{"compound": "gaseous Ti(OMe)3(OSiMe3)", "system": "name: trimethoxo(trimethylsiloxo)titanium", "method": "ωB97M-V//ωB97X-D3(BJ)", "Ti 3d contribution to the orbital occupied by the extra electron at the optimized anion geometry [%]": 81, "O 2p contribution to the orbital occupied by the extra electron at the optimized anion geometry [%]": 8, "proportion of the additional electron's orbital in the relaxed negative ion not described by the free atoms' occupied shells [%]": 8, "r.m.s. radius of the attached electron's orbital in the geometry-optimised anion [Å]": 1.2}